Calculations on arsenic at an interstitial site (Asᵢ) in zinc-blende GeSi (F4̄3m, cubic) with r2SCAN with HSE06 band edges (remark: a lower state may be missing) yield a highest stable charge of 1 e and a lowest stable charge of -1 e.
With r2SCAN-D4//ωB97X-D3(BJ), we obtain for the loss of SiH₃O from GeCl₃(OSiH₃) to give GeCl₃ in the gas phase (remark: not checked against measurements) a bond dissociation energy at 0 K of 4.05 eV.